Computed values

- pristine Ru(0001), F atom (in F3W; bonded to W, and to Ru of the surface; one of 2 alike) of the adsorbed product of the step WF4* → WF3* + F* (earlier: WF6 dissociates at its bond to F, then the fragment gives F to the face), 0.99 nm⁻² coverage: RPBE ΔSCF on r²SCAN+rVV10 geometries (remark: not checked against measurements; the product may have lower forms) F 1s XPS chemical shift referenced to F bonded to W in the free WF6 molecule after addition of the adsorbate-free surface's work function -4.16 eV
- an antiparallel bilayer of ZrS2 on H-MoTe2 midway between AbA BaC and AbA CbA stacking, sites lettered from the bottom, anions in capitals, strained to a common lattice: rev-vdW-DF2 in Quantum ESPRESSO on VASP's geometries (remark: not checked against measurements; rough, as the gap is nearly or fully closed; sensitive to the choice of valence shells) E − E(AbA BaC) 5.72 meV per unit cell
- w-GaN:Er with Er at 25% of cation sites, zero pressure, one Ga36Er12N48 SQS, single-domain state: r2SCAN meta-GGA (remark: not checked against measurements) piezoelectric coefficient e33 1.50 C/m², piezoelectric coefficient e31 -0.57 C/m², piezoelectric coefficient e15 -0.29 C/m², e31,f piezoelectric coefficient of a substrate-clamped film -1.24 C/m²
- an isolated pair of neutral Na and La atoms, lowest electronic state found, head-on collision, by centre-of-mass energy: scalar-relativistic r²SCAN (remark: not checked against measurements) distance of closest approach r0 at E = 300 eV 0.762 Å, distance of closest approach r0 at E = 1000 eV 0.524 Å, distance of closest approach r0 at E = 3000 eV 0.3519 Å